DFT results

AlMgPt2 (100) surface (space group I4/mmm), 4.1 Å film by PET-OMat-S (machine-learned potential) -> E_surf 1.20 J/m^2
AlPdY4Zn2 (10-10) surface (space group R-3m), 7.2 Å film by HSEsol (remark: doubtful: it includes the strain energy of another functional's geometry) -> E_surf 1.36 J/m^2
AcKSeTe (11-20) surface (space group R3m), 9.3 Å film by SG4 (remark: doubtful: it includes the strain energy of another functional's geometry) -> E_surf 0.52 J/m^2
Ag3Mg4Pd2 (10-10) surface (space group P-3m1), 11.7 Å film by r2SCAN+D3(BJ)-ATM -> E_surf 1.40 J/m^2
VMnCoSi (space group F-43m), (110) surface, 4.0 Å film by PET-OMat-S (machine-learned potential) -> E_surf 2.19 J/m^2
SScSe (100) surface (space group P-1), 11.2 Å film by HSE12 (remark: doubtful: it includes the strain energy of another functional's geometry) -> E_surf 0.68 J/m^2
As5BiY6 (010) surface (space group C2/m), 6.2 Å film by optB88-vdW (remark: doubtful: it includes the strain energy of another functional's geometry) -> E_surf 1.65 J/m^2
TiNb2Sn (space group F-43m), (110) surface, 4.6 Å film by MACE-MPA-0 (machine-learned potential) -> E_surf 1.54 J/m^2